formula & space group & method & result \\
\hline
NiInGaF6 & P312 & r2SCAN+U & hole mass (in the ab plane) 1.9 m_e; hole mass (along c) 1.4 m_e \\
Zr2Fe2Zn & Immm & r2SCAN meta-GGA & field gradient Vzz (Zr) -1.48 ×10²¹ V/m²; field gradient's asymmetry (Zr) 0.79; quadrupole coupling size (Zr) 6.30 MHz; highest NQR line (Zr) 1.72 MHz; field gradient Vzz (Fe) -4.62 ×10²¹ V/m²; field gradient's asymmetry (Fe) 0.44 \\
V9Se8 & P1 & r2SCAN meta-GGA & gap slope with pressure 0.8 meV/GPa; calculated gap slope with log volume -0.05 eV; calculated least direct gap slope with log volume 0.56 eV; log moment slope with log volume 0.92; hydrostatic bulk modulus 58.0 GPa \\
BaBiO(AsO4) & P-1 & r2SCAN meta-GGA & elastic constant (C45) 8.4 GPa; elastic constant (C46) -0.3 GPa; elastic constant (C56) 7.6 GPa \\
LaIrInGa4 & P4/mmm & r2SCAN meta-GGA & mean Bader charge (La) 1.27 e; mean Bader charge (Ir) -1.38 e; mean Bader charge (In) -0.31 e; mean Bader charge (Ga) 0.11 e \\
La3Ni2Au4 & C2/m & r2SCAN meta-GGA & calculated band gap 0.00 eV \\
ZrIrGe2 & Immm & r2SCAN meta-GGA & electrons per atom (filled shells, Ge 4p) 2.8; band centre from the Fermi level (filled shells, Ge 4p) -4.17 eV \\
Cr2NiRh6 & C2/m & r2SCAN meta-GGA & quadrupole coupling size (Ni) 6.77 MHz; highest NQR line (Ni) 3.47 MHz \\
TiTaMoMn & F-43m & r2SCAN meta-GGA & sizes of spin moments (with spin-orbit coupling, Mo) 0.19 μB; sizes of spin moments (with spin-orbit coupling, Mn) 2.50 μB \\
Ca2Ga3Al4Ge & P-4m2 & r2SCAN meta-GGA & states at the Fermi level 0.20 per eV per atom \\
Ce2CI2 & R-3m & r2SCAN+rVV10 & calculated band gap with spin-orbit coupling 0.00 eV \\
VCrNiPt & Pmmm & r2SCAN meta-GGA & elastic constant (C11) 249 GPa; elastic constant (C12) 130 GPa; elastic constant (C13) 141 GPa; elastic constant (C22) 245 GPa; elastic constant (C23) 137 GPa; elastic constant (C33) 350 GPa \\
SmNiGe2 & Cmcm & r2SCAN meta-GGA & plasma frequency 4.40 eV; rms Fermi velocity 5.70 ×10⁵ m/s; resistivity times mean free path 15.8 ×10⁻¹⁶ Ω m²; lowest plasma frequency 3.38 eV; highest plasma frequency 4.85 eV; resistivity times mean free path along best axis 13.1 ×10⁻¹⁶ Ω m² \\
TiAu4 & Immm & r2SCAN meta-GGA & calculated band gap with spin-orbit coupling 0.00 eV \\
Sc5HfCo6 & Cmmm & r2SCAN meta-GGA & nearest neighbours (Hf–Co) 2.69 Å; nearest neighbours (Sc–Co) 2.70 Å \\
Co4ZnSi3 & R3 & r2SCAN meta-GGA & bulk modulus 212 GPa \\